Simulation summary

reaction RuO(Cp)* → Ru(Cp)* + O* on Ru(10-15)
functional: rev-vdW-DF2
remark: this method missed its lab check
forward activation barrier from the adsorbed reactant: 0.12 eV

loss of one O atom from adsorbed HCOO to the Mo(110) surface, leaving HCO* and O*
functional: rev-vdW-DF2
remark: this method missed its lab check
forward activation barrier from the adsorbed reactant: 0.23 eV

Rh(C2H4)(acac)(a) → Rh(C2H4)(a) + acac(a) on rhodium(211), acac: acetylacetonate
functional: rev-vdW-DF2
remark: this method missed its lab check
forward activation barrier from the adsorbed reactant: 0.31 eV